Simulation summary

Compound  Space group  Case  Theory  Remark  Electron effective mass [m_e]
orthorhombic Ba1 Pb4 Se5  Immm  -  SCAN  doubtful  0.34
hexagonal tin carbide  P63mc  uniaxial strain ε = -0.8% along [11-20]  DFT (PBEsol)  -  0.09